optB88-vdW//rev-vdW-DF2 predicts that the elementary step HCOOH* ⟶ COOH* + H* on an Ir(111) surface precovered with hexafluoroacetylacetonate at 1.9 nm⁻² (1.61 nm² cell, hfac: hexafluoroacetylacetonate) (remark: the same calculation in rev-vdW-DF2 missed its lab check on clean surfaces' barriers) has an activation barrier from the adsorbed reactant of 0.78 eV and a reverse activation barrier from the separately adsorbed products of 1.19 eV.

r2SCAN+rVV10//rev-vdW-DF2 predicts that RhH(CO)₄(ads) → Rh(CO)₄(ads) + H(ads) on Rh(111) at a CO precoverage of 6.0 nm⁻² (simulation cell of 1.01 nm² in the surface plane) (remark: the same calculation in rev-vdW-DF2 missed its lab check on clean surfaces' barriers; a ligand is bound by another atom than usual; an adsorbed state may be short-lived; it may split as it lands; the layer rearranges into a higher form than its reference, and a lower one may exist; the slab's lower magnetic state isn't used) has an activation barrier from the adsorbed reactant of 0.19 eV.

rev-vdW-DF2 gives the reaction Mo(CH2CHCH2)Cp(CO)2* → MoCp(CO)2* + CH2CHCH2* on Mo(110) precovered with 9.1 CO per nm² (simulation cell of 1.75 nm² in the surface plane) (remark: this method missed its lab check on clean surfaces' barriers; the barrier may be far too high, as the path may not begin at the reactant's lowest pose) an activation barrier from the adsorbed reactant of 1.13 eV.

rev-vdW-DF2 predicts that the reaction CH3CH2I* → CH3CHI* + H* on Ru(0001) precovered with 4.9 C2H5 per nm² (1.02 nm² cell) (remark: this method missed its lab check on clean surfaces' barriers; the layer has a lower arrangement that the search missed; the barrier may be too high, as the path starts above the reactants' lowest state; the layer rearranges into a higher form than its reference, and a lower one may exist; the search may have missed a lower arrangement of the layer; a reactant or product has no intact minimum) has an activation barrier from the adsorbed reactant of 1.46 eV and an energy of the transition state relative to the gas-phase reactant of 0.62 eV.